Simulation summary

Task: estimate the r2SCAN result for monoclinic Hf-Zr-Al compound HfZrAl in C2/m (superlattice, 2/2 stacking).
Answer: mean distance from Hf to its 12 nearest neighbours 3.063 Å and mean distance from Zr to its 12 nearest neighbours 3.079 Å

Q: What does vdW-DF2 give for orthorhombic strontium lithium copper oxide (SrLiCuO₂) in Imma (superlattice, 1/1 stacking)?
A: The volume is 15 Å³ per atom.

Task: estimate the HSE06 result for monoclinic ordered RbAlAs₀.₅P₀.₅ in P2/m (superlattice, 1/1 stacking).
Answer: mean distance from P to its 3 nearest neighbours 2.463 Å and mean distance from As to its 3 nearest neighbours 2.536 Å

Q: What does PBEsol give for K2ScInO4 in P-3m1 (1 + 1 superlattice)?
A: The onset of strong absorption (10 per μm) is 4.352 eV, the reflectance at 589 nm is 12.74 %, the refractive index at 589 nm is 2.110, the extinction coefficient at 589 nm is 0.000, the refractive index at 193 nm is 2.175 and the extinction coefficient at 193 nm is 0.784.

Q: What does HSE06 give for Hf3Pt2Ni in P21/m?
A: The volume is 18 Å³ per atom.

Q: What does PBEsol give for tetragonal indium gallium bismuth arsenide (InGaBiAs) in P4̄m2 (superlattice, 2/2 stacking)?
A: The elastic constant C33 is 69.43 GPa, the elastic constant C44 is 23.89 GPa, the Poisson's ratio (Hill average) is 0.315, the longitudinal speed of sound in a polycrystal is 3.378 km/s, the transverse speed of sound in a polycrystal is 1.755 km/s and the elastic Debye temperature is 188.5 K.

Q: What does PET-OMat-S (machine-learned potential) give for orthorhombic La-Co-Ni-Pt compound La₂Co₂NiPt in Pmna (superlattice, 2/2 stacking)?
A: The shear modulus (Hill average) is 27.29 GPa, the Young's modulus (Hill average) is 74.28 GPa, the Poisson's ratio (Hill average) is 0.361, the longitudinal speed of sound in a polycrystal is 3.758 km/s, the transverse speed of sound in a polycrystal is 1.754 km/s and the elastic Debye temperature is 215.7 K.

Q: What does r2SCAN give for L12 Pt3Pb in Pm-3m?
A: The density of states within about 0.4 eV of the Fermi level is 0.322 states/eV per atom.

Q: What does PBEsol give for tetragonal Hf-Ru-Ir compound Hf₃Ru₂Ir in P4/mmm?
A: The elastic constant C33 is 354.6 GPa, the elastic constant C44 is 81.85 GPa, the Poisson's ratio (Hill average) is 0.336, the longitudinal speed of sound in a polycrystal is 4.569 km/s, the transverse speed of sound in a polycrystal is 2.272 km/s and the elastic Debye temperature is 296.9 K.

Task: estimate the Stillinger-Weber (force field) result for tetragonal ordered CdS₀.₅Se₀.₂₅Te₀.₂₅ in I4̄.
Answer: bulk modulus 54 GPa

Q: What does r2SCAN give for monoclinic palladium nickel platinum silicide (Pd₂NiPtSi₂) in P2₁/m (superlattice, 2/2 stacking)?
A: The mean distance from Ni to its 8 nearest neighbours is 2.444 Å and the mean distance from Pt to its 8 nearest neighbours is 2.533 Å.

Task: estimate the PBEsol result for Mg2CrMoN4 in P-6m2 (1 + 1 superlattice).
Answer: volume 9 Å³ per atom

Task: estimate the PET-OMat-S (machine-learned potential) result for monoclinic Fe-Co-Pt compound Fe₃Co₃Pt₂ in P2₁/m (superlattice, 2/2 stacking).
Answer: bulk modulus 202 GPa

Task: estimate the Stillinger-Weber (force field) result for trigonal Hg₅ZnSeSTe₄ in P3m1 (superlattice, 1/1 stacking).
Answer: elastic constant C44 15.79 GPa, highest zone-centre vibration of the computed cell 321.4 cm⁻¹, Poisson's ratio (Hill average) 0.344, longitudinal speed of sound in a polycrystal 3.054 km/s, transverse speed of sound in a polycrystal 1.490 km/s and elastic Debye temperature 159.9 K

Task: estimate the r2SCAN result for monoclinic SbP₅ in Cm (remark: doubtful: it includes the strain energy of another functional's geometry).
Answer: formation energy 0.1 eV per atom

Q: What does optB88-vdW give for YPt2Ge in P63/mmc?
A: The computed band gap is 0.0 eV.

Task: estimate the HSE06 result for CdSiAsP in P-4 (2 + 2 superlattice).
Answer: computed band gap 1.9 eV

Q: What does PBEsol give for hexagonal Fe-Pt-Ni compound Fe₄PtNi in P6/mmm?
A: The magnetic moment is 1.4 μB per atom.

Q: What does HSE06 give for trigonal titanium carbide (Ti₂C) in P3̄m1?
A: The formation energy is -0.8 eV per atom.

Q: What does PBEsol give for monoclinic Cs₂AuCuTeSe in Cm (superlattice, 1/1 stacking)?
A: The electron effective mass is 0.31 electron masses.

Q: What does PBEsol give for Cs2Tl2NiPdSe4 in Pmn21 (2 + 2 superlattice)?
A: The volume is 28 Å³ per atom.

Task: estimate the PBEsol result for orthorhombic tantalum titanium manganese boride (TaTiMn₄B₂) in Amm2 (superlattice, 1/1 stacking).
Answer: density 9.276 g/cm³, mean distance to the nearest neighbour 2.157 Å, lattice constant a 6.598 Å, lattice constant b 2.924 Å, lattice constant c 8.725 Å and mean distance from Ta to its 15 nearest neighbours 2.671 Å

Task: estimate the PBEsol result for monoclinic Sr₂Fe₂As₂N in C2/m.
Answer: computed band gap 0.0 eV

Q: What does LDA give for rhombohedral Hf₂Zr₂CuZnGa₂ in R3̄m (superlattice, 2/2 stacking) (remark: doubtful: it includes the strain energy of another functional's geometry)?
A: The formation energy is -0.3 eV per atom.